Simulation summary

N3 Ta1 W2 (Cm, monoclinic)
functional: r2SCAN meta-GGA
D(E) averaged from about 0.2 eV below to about 0.2 eV above E_F: 0.423 states/eV per atom
direction-averaged ω_p: 5.887 eV
orientation-averaged ρλ product: 8.403 10⁻¹⁶ Ω m²

Cu1 Pd1 Sc2 (Fm-3m, cubic), constrained to the Sc2PtPd lattice
functional: SCAN
D(E) averaged from about 0.2 eV below to about 0.2 eV above E_F: 0.649 states/eV per atom
average Fermi velocity: 5.576 10⁵ m/s

TiHfB2 (Amm2)
functional: vdW-DF-cx
D(E) averaged from about 0.2 eV below to about 0.2 eV above E_F: 0.565 states/eV per atom
average Fermi velocity: 3.676 10⁵ m/s

Pt3 Sc2 Zr1 (Immm, orthorhombic)
functional: r2SCAN meta-GGA
D(E) averaged from about 0.2 eV below to about 0.2 eV above E_F: 0.499 states/eV per atom

rock-salt gallium telluride
functional: DFT-LDA
D(E) averaged from about 0.2 eV below to about 0.2 eV above E_F: 0.379 states/eV per atom
average Fermi velocity: 11.99 10⁵ m/s

Ta2MoSe4Te2 (P3m1)
functional: MS1
D(E) averaged from about 0.2 eV below to about 0.2 eV above E_F: 0.695 states/eV per atom

Ag1 W5 (Cmmm, orthorhombic)
functional: DFT (PBEsol)
D(E) averaged from about 0.2 eV below to about 0.2 eV above E_F: 0.897 states/eV per atom
direction-averaged ω_p: 4.364 eV
orientation-averaged ρλ product: 11.26 10⁻¹⁶ Ω m²

In1 Pb1 S3 (P-31m, trigonal)
functional: BEEF-vdW
D(E) averaged from about 0.2 eV below to about 0.2 eV above E_F: 0.094 states/eV per atom

rock-salt zirconium nitride, [001]–[110] shear strain: +2.25%
functional: WC
D(E) averaged from about 0.2 eV below to about 0.2 eV above E_F: 0.333 states/eV per atom
average Fermi velocity: 10.04 10⁵ m/s

Ag1 Al2 Zr1 (P4/mmm, tetragonal), constrained to the ZrCuAl2 lattice
functional: DFT-LDA
D(E) averaged from about 0.2 eV below to about 0.2 eV above E_F: 0.383 states/eV per atom
average Fermi velocity: 5.836 10⁵ m/s

Al1 Mo1 Zn2 (P4/mmm, tetragonal), [100]–[001] shear strain: +1.5%
functional: DFT-LDA
D(E) averaged from about 0.2 eV below to about 0.2 eV above E_F: 0.646 states/eV per atom
average Fermi velocity: 3.384 10⁵ m/s
strain energy per atom: 1.061 meV per atom
shearing stress: 1.644 GPa

C1 Hf1 Nb1 Sn1 (P-6m2, hexagonal), constrained to the VNbCSn lattice
functional: r²SCAN+SOC
D(E) averaged from about 0.2 eV below to about 0.2 eV above E_F: 0.510 states/eV per atom

Au1 Ta5 (C2/m, monoclinic)
functional: DFT-LDA
D(E) averaged from about 0.2 eV below to about 0.2 eV above E_F: 0.830 states/eV per atom

Cr1 Ti4 (I4/m, tetragonal)
functional: r2SCAN meta-GGA
D(E) averaged from about 0.2 eV below to about 0.2 eV above E_F: 1.291 states/eV per atom

C4 Si3 W1 (Amm2, orthorhombic)
functional: DFT-LDA
D(E) averaged from about 0.2 eV below to about 0.2 eV above E_F: 0.418 states/eV per atom

Ag1 Cu1 In4 (P4/mmm, tetragonal), constrained to the AuAgIn4 lattice
functional: HSE06 hybrid DFT
D(E) averaged from about 0.2 eV below to about 0.2 eV above E_F: 0.356 states/eV per atom

Al2 Co3 V1 (P4/mmm, tetragonal), constrained to the ZrCo3Al2 lattice
functional: rVV10
D(E) averaged from about 0.2 eV below to about 0.2 eV above E_F: 0.781 states/eV per atom
spin polarization near E_F: 50.83 %
largest atomic spin magnetic moment: 0.783 Bohr magnetons

aluminum monoselenide (AlSe) (Fm-3m, cubic)
functional: OFR2
D(E) averaged from about 0.2 eV below to about 0.2 eV above E_F: 0.447 states/eV per atom
average Fermi velocity: 8.489 10⁵ m/s

As3 Ni4 Zn1 (P-6m2, hexagonal)
functional: HSE06 hybrid DFT
D(E) averaged from about 0.2 eV below to about 0.2 eV above E_F: 0.455 states/eV per atom

Au1 Pd2 Zr1 (I4/mmm, tetragonal), under 20 GPa
functional: WC
D(E) averaged from about 0.2 eV below to about 0.2 eV above E_F: 0.303 states/eV per atom
average Fermi velocity: 6.187 10⁵ m/s

Au1 Cd1 Cs2 I1 (P4/nmm, tetragonal), under 2 GPa
functional: PBEsol+D3
D(E) averaged from about 0.2 eV below to about 0.2 eV above E_F: 0.258 states/eV per atom

delafossite PdCoO2, ε_[1-100] = +1.5%, uniaxial
functional: HISS
D(E) averaged from about 0.2 eV below to about 0.2 eV above E_F: 0.066 states/eV per atom
strain energy per atom: 2.418 meV per atom
uniaxial normal stress (compression negative): 5.157 GPa

Al1 In3 P1 Sb3 (R3m, rhombohedral), constrained to the Ga3AlPSb3 lattice
functional: DFT (PBEsol)
D(E) averaged from about 0.2 eV below to about 0.2 eV above E_F: 0.037 states/eV per atom

Ga4 Sc1 Zr1 (F-43m, cubic)
functional: r²SCAN-L
D(E) averaged from about 0.2 eV below to about 0.2 eV above E_F: 0.435 states/eV per atom

Au1 Ni1 Ti2 (P4mm, tetragonal), (100) plane strained biaxially by +1.2%
functional: HSE06 hybrid DFT
D(E) averaged from about 0.2 eV below to about 0.2 eV above E_F: 0.485 states/eV per atom
average Fermi velocity: 4.262 10⁵ m/s
strain energy per atom: 2.684 meV per atom
average in-plane stress (tensile positive): 2.355 GPa

Ni1 Pd2 Sn1 (Fm-3m, cubic)
functional: v2-sregTM
D(E) averaged from about 0.2 eV below to about 0.2 eV above E_F: 0.584 states/eV per atom
average Fermi velocity: 5.935 10⁵ m/s

Ag1 Nb5 (Cmmm, orthorhombic)
functional: r²SCAN+rVV10
D(E) averaged from about 0.2 eV below to about 0.2 eV above E_F: 0.921 states/eV per atom

Al1 Hf2 Ta1 (P4/mmm, tetragonal)
functional: r2SCAN meta-GGA
D(E) averaged from about 0.2 eV below to about 0.2 eV above E_F: 0.962 states/eV per atom
average Fermi velocity: 2.975 10⁵ m/s
direction-averaged ω_p: 3.950 eV
intraband plasma energy for polarisation parallel to the basal plane: 3.592 eV
free-carrier plasma energy in the c direction: 4.583 eV
orientation-averaged ρλ product: 12.63 10⁻¹⁶ Ω m²

Ge1 Pb2 Sn2 (R-3m, rhombohedral)
functional: HSE06 hybrid DFT
D(E) averaged from about 0.2 eV below to about 0.2 eV above E_F: 0.161 states/eV per atom

Ag1 In1 Pt2 (P4/mmm, tetragonal)
functional: WC
D(E) averaged from about 0.2 eV below to about 0.2 eV above E_F: 0.240 states/eV per atom
average Fermi velocity: 5.788 10⁵ m/s

Ba2 Mg1 Pd1 (R3m, rhombohedral)
functional: DFT-LDA
D(E) averaged from about 0.2 eV below to about 0.2 eV above E_F: 0.693 states/eV per atom
average Fermi velocity: 3.377 10⁵ m/s

Ir1 Mg1 Sb1 (F-43m, cubic)
functional: mBEEF
D(E) averaged from about 0.2 eV below to about 0.2 eV above E_F: 0.561 states/eV per atom
average Fermi velocity: 7.241 10⁵ m/s